Calculated properties

Q: What does HISS give for HfGe3Si2N8 [R3m]?
A: The calculated maximum bandgap in the neighbourhood of the Fermi energy is 3.554 eV and the calculated gap between the highest occupied and lowest unoccupied levels is 3.554 eV.

Task: estimate the r²SCAN result for Sn substituting for Pb in BaPbHf2O6 [Amm2] (1 in 4).
Answer: calculated maximum bandgap in the neighbourhood of the Fermi energy 3.651 eV and calculated gap between the highest occupied and lowest unoccupied levels 3.651 eV

Q: What does HSE06 give for the neutral Cd self-interstitial in orthorhombic ZnCd3S3Se [No. 38] (supercell of 32 atoms)?
A: The calculated maximum bandgap in the neighbourhood of the Fermi energy is 0.862 eV and the calculated gap between the highest occupied and lowest unoccupied levels is 0.862 eV.

Q: What does r²SCAN give for an Y-for-Sr substitution in monoclinic SrAl4O7 (strontium dialuminate) [No. 15] (1 in every 4 substituted)?
A: The calculated maximum bandgap in the neighbourhood of the Fermi energy is 4.413 eV and the calculated gap between the highest occupied and lowest unoccupied levels is 0.000 eV.
In the lab, SrAl4O7 (C2/c) shows an optical gap of 5.11 eV (powder, doped with 15% Dy3+, combustion synthesis, UV absorption).

Task: estimate the HSE06 result for orthorhombic Zn2CdMgTe4 [No. 38].
Answer: calculated maximum bandgap in the neighbourhood of the Fermi energy 2.059 eV and calculated gap between the highest occupied and lowest unoccupied levels 2.059 eV

Q: What does PBEsol0 give for triclinic AlGa6InSb8 [No. 1]?
A: The calculated maximum bandgap in the neighbourhood of the Fermi energy is 1.196 eV and the calculated gap between the highest occupied and lowest unoccupied levels is 1.196 eV.

Task: estimate the HSE12 result for an Ir-for-Os substitution in monoclinic OsHCl6 [No. 12] (1 in every 4 substituted) (remark: doubtful).
Answer: calculated maximum bandgap in the neighbourhood of the Fermi energy 1.178 eV

Q: What does GGA-PBEsol give for the neutral Ga self-interstitial in orthorhombic Al3Ga3InSb7 [No. 44] (supercell of 28 atoms) (remark: doubtful)?
A: The calculated maximum bandgap in the neighbourhood of the Fermi energy is 0.336 eV.

Task: estimate the r²SCAN result for monoclinic IrLiK3O4 [No. 15].
Answer: calculated maximum bandgap in the neighbourhood of the Fermi energy 0.927 eV and calculated gap between the highest occupied and lowest unoccupied levels 0.927 eV

Task: estimate the r²SCAN result for a neutral Cd-on-In antisite (site 2 of 2) in CdIn2SnO6 [R3] (30-atom cell).
Answer: calculated maximum bandgap in the neighbourhood of the Fermi energy 1.538 eV and calculated gap between the highest occupied and lowest unoccupied levels 0.000 eV

Q: What does LDA give for an As-for-S substitution in zinc-blende cadmium sulfide [No. 216] (1 in every 16 substituted)?
A: The calculated maximum bandgap in the neighbourhood of the Fermi energy is 0.873 eV and the calculated gap between the highest occupied and lowest unoccupied levels is 0.000 eV.
Experiment gives undoped CdS (sphalerite, F-43m) a band gap of 2.42 eV (298 K).

Task: estimate the HSE06 result for a neutral Sn vacancy defect in trigonal SnBa2Te3 [No. 164] (supercell of 24 atoms).
Answer: calculated maximum bandgap in the neighbourhood of the Fermi energy 1.525 eV, calculated gap between the highest occupied and lowest unoccupied levels 0.000 eV, M_tot per cell 2 μB and largest atomic spin magnetic moment 0.140 μB